* reaction Ir(Me-amd)(CO)2* → Ir(CO)2* + Me-amd* on Ir(111) precovered with 1.9 Me-amd per nm², 1.61 nm² cell, Me-amd: N,N'-dimethylacetamidinate: rev-vdW-DF2 (remark: this method missed its lab check on clean surfaces' barriers; DFT didn't follow the whole path) intrinsic activation energy of the surface step, from the adsorbed reactant 0.31 eV, transition-state energy referenced to the vapor-phase reactant -2.81 eV, ΔE_a,app (covered − clean), with gas-phase reference states 0.27 eV
* otherwise hydrogen-covered silicon (110) face, band of the Si-H stretch of SiH3 bonded to Ge (one mode per cell) at the reacting site after the step Si2H6(g) → SiH3* + SiH3* (at two bonded surface atoms (bare Si and bare Ge)), A_cell = 1.3 nm²: DFT (PBEsol) (remark: the product may have lower forms) average interatomic distance in the bonds that stretch 1.495 Å
* defect-free freestanding 1H-WSe2 monolayer with one C atom on it, at its deepest site: HSE06-D3(BJ) on r2SCAN+rVV10 geometries (remark: a lower state that displaces an atom of the sheet isn't counted) computed Γ-point energy gap E_g in a supercell with 81 sheet atoms 2.10 eV
* non-crystalline HfO2 carrying 6.7 fluorine atoms per nm² of surface, surface Hf atom (bonded to 5 O and F, and to O of the adsorbate; 3.3 Å below the adsorbate-free surface's top heavy atom) beside intact adsorbed acetylacetone (enol), 0.84 nm⁻² coverage: HSE06 ΔSCF on r2SCAN+rVV10 geometries (remark: its lab check passed, but had no case like this; one small patch, and a learned potential made the glass; the surface is metastable, as it has a lower form; its calibration, in a metal, may not carry over; less sure for a transition metal in a compound) Hf 4f7/2 core-level binding energy (CLBE, from the surface's pre-adsorption vacuum level, aligned to one measured peak) 22.60 eV